Calculated properties

| formula | space group | case | method | 50% quantile of the κ_L-weighted phonon frequency distribution [cm-1] | 90% quantile of the κ_L-weighted phonon frequency distribution [cm-1] |
|---|---|---|---|---|---|
| tetragonal MgCdTe2 | P-4m2 | at 300 K | r2SCAN+rVV10 | 26 | 62 |
| hexagonal BaAl2O4 | P6_3 | at 300 K | DFT (r2SCAN) | 237 | 546 |
| orthorhombic Cs4Ni3F10 | Cmce | at 300 K | r2SCAN+U | 34 | 179 |
| tetragonal MnFeS2 | P-4m2 | at 300 K | r2SCAN+rVV10 | 55 | 138 |